First-principles data

Crystal  System  Functional  Remark  Vertical CTL (-1 → -2) referenced to the VBM of a-La<sub>2</sub>O<sub>3</sub> [eV]  Franck-Condon shift in the final state of the -1 → -2 charge transition [eV]  Vertical CTL (-2 → -1) referenced to the VBM of a-La<sub>2</sub>O<sub>3</sub> [eV]  Franck-Condon shift in the final state of the -2 → -1 charge transition [eV]  Mass-weighted displacement ΔQ between charge states -1 and -2 [amu^½ Å]
near-interfacial V_O in an amorphous La<sub>2</sub>O<sub>3</sub>/SiO<sub>2</sub> bilayer, both layers amorphous  2-coordinated site (all Si) in amorphous SiO<sub>2</sub>, 3.3 Å away from interface 1  DFT-HSE06  one site in one model; a metastable level; not converged with the cell's size; this method missed its lab check; includes rebonding  4.78  1.36  2.08  1.33  4.3